Simulation summary

We ran r2SCAN on SrHf2N3 in Immm, #71 and found that its heat of formation is -1.68 eV per atom.

We ran r2SCAN on Au2BiP2 in Cmcm, #63 and found that its heat of formation is -0.13 eV per atom.

When Ti2InGa in P4/mmm, #123 is calculated with r2SCAN, the heat of formation is -0.40 eV per atom.

When Cs2LiCuCl6 in I4/mmm, #139 is calculated with r²SCAN+rVV10, the heat of formation is -1.65 eV per atom.

We ran r²SCAN+rVV10 on Cs2PdBr2Cl2 in Cmmm and found that its heat of formation is -1.53 eV per atom.

We ran r²SCAN+rVV10 on Y6GeSb3Se2 in C2/m and found that its heat of formation is -1.61 eV per atom.

When La3SnSi in Cmmm, #65 is calculated with r2SCAN, the heat of formation is -0.76 eV per atom.

When LaRhF6 in R-3, #148 is calculated with r2SCAN, the heat of formation is -3.07 eV per atom.

When VNiAl in Cmcm is calculated with r2SCAN, the heat of formation is -0.45 eV per atom.

We ran r2SCAN on Li3PaZr2S6 in C2/m, #12 and found that its heat of formation is -1.74 eV per atom.

We ran r2SCAN on RhZnSn4 in I4/mcm, #140 and found that its heat of formation is -0.10 eV per atom.

When ZnCoO(PO4) in P-1 is calculated with r²SCAN+U, the heat of formation is -1.89 eV per atom.

We ran r2SCAN on Pd3Ag4Au4 in Immm, #71 and found that its heat of formation is -0.11 eV per atom.

We ran r²SCAN+U+rVV10 on K3Na3MnI8 in R-3m, #166 and found that its heat of formation is -1.41 eV per atom.

We ran r²SCAN+rVV10 on CsNaThI6 in P-31c, #163 and found that its heat of formation is -1.48 eV per atom.

We ran r2SCAN on CuGa2O4 in P4122 and found that its heat of formation is -1.67 eV per atom. Measurements on CuGa2O4 (Fd-3m) find a formation enthalpy of -1228 kJ/mol (298 K).

When Ni3Au2Al2 in R-3m, #166 is calculated with r2SCAN, the heat of formation is -0.32 eV per atom.

When Ti4WRh3 in P4/mmm, #123 is calculated with r2SCAN, the heat of formation is -0.64 eV per atom.

We ran r²SCAN+rVV10 on BaMgZnBi2 in P3m1, #156 and found that its heat of formation is -0.61 eV per atom.

When Ba2NiPaO6 in Fm-3m, #225 is calculated with r²SCAN+U, the heat of formation is -2.96 eV per atom.

When LiBaScCl6 in P-31c, #163 is calculated with r²SCAN+rVV10, the heat of formation is -2.56 eV per atom.

When C14H32I4P2Se2 in P-1, #2 is calculated with r²SCAN+rVV10, the heat of formation is -0.19 eV per atom.

When LaBi2O4Se in P4/mmm, #123 is calculated with r2SCAN, the heat of formation is -1.85 eV per atom.

When Mg(BF4)3 in P63/m, #176 is calculated with r²SCAN+rVV10, the heat of formation is -2.97 eV per atom.

When MnSc3Se6 in R-3, #148 is calculated with r2SCAN, the heat of formation is -1.56 eV per atom.

When La8P3NTe4 in R-3m, #166 is calculated with r²SCAN+rVV10, the heat of formation is -1.81 eV per atom.

We ran r2SCAN on Ni5AgZn6 in Cmmm, #65 and found that its heat of formation is -0.19 eV per atom.

When DyCdInCl6 in P-31c, #163 is calculated with r²SCAN+rVV10, the heat of formation is -1.88 eV per atom.

We ran r²SCAN+U on Li4Cr3Sn5O16 in Cm and found that its heat of formation is -2.09 eV per atom.

We ran r2SCAN on Ti2MoCo in P4/mmm, #123 and found that its heat of formation is -0.22 eV per atom.

We ran r²SCAN+rVV10 on KRe4O8F13 in C2 and found that its heat of formation is -2.27 eV per atom.

We ran r2SCAN on Cs2KRhF6 in Fm-3m, #225 and found that its heat of formation is -2.66 eV per atom.